compound & symmetry & case & method & remark & result & measured \\
\hline
ordered Sr0.25Ba0.75S & R-3m, rhombohedral & - & r²SCAN & - & mean electron mass 0.45 electron masses & - \\
RbI (rubidium iodide) & P6_3/mmc, hexagonal & - & PET-OMAD-S (machine-learned potential) & - & elastic Debye temperature 99.22 K & RbI (NaCl type, Fm-3m): Debye temperature 115 K \\
tetragonal iron disilicide & - & +2% uniaxial strain along [001] & rVV10 & without LO-TO splitting & top optical phonon 496 cm⁻¹ & - \\
Mg3Y3AuSi2 & P-62m & - & HSEsol & - & density of states within about 0.2 eV of the Fermi level 0.199 states/eV per atom & - \\